crystal	symmetry	system	theory	remark	result
amorphous In-Ga-Zn oxide (In:Ga:Zn = 1:3:6)	-	Zn atom (bonded to 4 O; 2.61 Å from the defect) at an O vacancy (charge +2; the missing O was bonded to 4 Zn; nearest metals Zn at 2.2 Å, Zn at 2.3 Å, Zn at 2.5 Å, Zn at 2.6 Å and Zn at 2.7 Å)	r²SCAN	such values missed their lab check; a learned potential made the glass	⁶⁷Zn quadrupole coupling constant (C_Q) 38.1 MHz; asymmetry η_Q of the quadrupole coupling tensor 0.55
(-111)-oriented monoclinic HfO2 after surface hydroxylation (2.3 × 10¹⁴ terminal and 2.3 × 10¹⁴ bridging OH groups/cm²)	-	Hf atom (in C8H21HfN2O; bonded to 2 N and O, and to 2 O of the surface) of the adsorbed product of the step O-Hf(NEt2)3* + H2O → O-Hf(NEt2)2(OH)* + HNEt2 (earlier: Hf(NEt2)4 binds at O-H and loses NEt2 as HNEt2), adsorption density 0.76 nm⁻²	PBEsol ΔSCF on r2SCAN+rVV10 geometries	its lab check passed, but had no case like this; the product may have lower forms; less sure for a transition metal in a compound	hafnium 4f7/2 core-electron binding energy shift (ΔCEBE) from the same level in the substrate -0.40 eV
(In, Gd)-codoped w-AlN with In on 12.5% and Gd on 12.5% of cation sites	-	σ = 0, single SQS configuration, Al36In6Gd6N48	GGA-PBEsol	-	longitudinal bulk acoustic wave velocity along the c axis, open circuit 7.93 km/s
gaseous SiF3(OiPr)	-	name: trifluoro(isopropoxy)silane	ωB97M-V without VV10//ωB97X-D3(BJ)	not checked against measurements	mean static electronic polarizability ⟨α⟩ 9.42 Å^3
TiSi2	Fddd	C54 structure, axes b < a < c, in compression along [010], other stresses relaxed	r²SCAN	-	stiffness of the softest long-wavelength acoustic mode at 8% compressive strain 83.9 GPa; stiffness of the softest long-wavelength acoustic mode at 12% compressive strain 65.6 GPa
gas-phase ion-pair formation e⁻ + InMe → In⁺ + CH3⁻ + e⁻	-	-	CCSD(T)//ωB97X-D3(BJ)	not checked against measurements	0 K thermochemical limit for the reaction 7.90 eV
initially bare Ru(10-10), after adsorbing 1.1 O per nm²	-	0.92 nm² cell	r2SCAN+rVV10	its electronic state is in doubt; r2SCAN+rVV10's magnetism here may be an artefact	mean atoms-in-molecules (AIM) charge by Bader partitioning for added O with Ru coordination number 3 -0.90 e; ⟨d(O–Ru)⟩ for added O bonded to 3 Ru 2.013 Å
polar orthorhombic (Pca21) Hf0.5Zr0.5O2 with In on 6.25% of the cation sites and Ta on 6.25% of the cation sites	-	stress-free, one quasi-random Hf14Zr14In2Ta2O64 cell	GGA-PBEsol	not checked against measurements	calculated bandgap energy (counting any defect levels) 3.70 eV
aqueous oxidation of the Si-C bond of SiF3-CH3 (a cluster model of a low-k organosilicate) by peracetic acid	-	3 additional explicit water molecules, 1 M etchant, stepwise oxidation	ωB97M-V/SMD//B3LYP-D4	this method missed its lab check; probably too high, as this functional overestimates saddles with a long O-O bond	Gibbs energy of the second transition state relative to the separated reactants (C-O forms, Si-C breaks and O-O breaks, 25 °C) 138.8 kJ/mol
N-doped amorphous Ga-Zn-O (one N_O, Ga:Zn = 1:2)	-	O site originally coordinated by two Ga at 1.86 and 1.87 Å and one Zn at 2.00 Å	r²SCAN	a learned potential made the glass; not checked against measurements, and a related check on crystals missed; a single hole may be bound too weakly; one site in one model	(+/0) charge transition level below the CBM 1.10 eV; (0/−) charge transition level below the CBM 0.87 eV; (+/0) charge transition level above the VBM 0.44 eV; (0/−) charge transition level above the VBM 0.67 eV
gas-phase ion-pair dissociation e⁻ + RuI(CO)4 → Ru(CO)4⁺ + I⁻ + e⁻	-	-	B2GP-PLYP-D3(BJ)//ωB97X-D3(BJ)	not checked against measurements	0 K thermochemical limit for the reaction 6.71 eV
CH2NH* → CH2* + NH* on the Al-terminated γ-TiAl (110) surface	-	-	rev-vdW-DF2	this method missed its lab check	energy barrier for the surface reaction from the adsorbed initial state 0.64 eV; transition-state level on the energy profile, with the gas-phase reactant as zero -1.00 eV